We ran MS0 on MoTiWS6 [P3m1] and found that its calculated E_gap is 0.0 eV. When CuAl2 [I4/mmm] is calculated with HISS (remark: doubtful: differences from other cells or methods may come from unequal k-meshes, smearings or other settings), the C11 is 145.9 GPa, the C12 is 97.84 GPa, the C13 is 69.86 GPa, the C33 is 162.3 GPa and the C44 is 5.88 GPa. When CrZn3Se4 [P-43m] (no spin) is calculated with r²SCAN-L (remark: doubtful: it includes the strain energy of another functional's geometry), the E − E(FM start) is 1898 meV per Cr atom. We ran DFT-PBEsol on Ni2La3N3P2 [I4/mmm] and found that its lowest ω_opt(Γ) (< 0 if imaginary) is 89.92 cm⁻¹.